HoInO3 in P63cm
functional: r2SCAN meta-GGA
density: 7.88 g/cm³
energy above competing phases: 8 meV/atom

zinc-blende GaSb in F-43m
functional: QSGW
least direct gap by QSGW: 1.01 eV
experiment: band gap 0.7 eV (ZnS type, 298 K)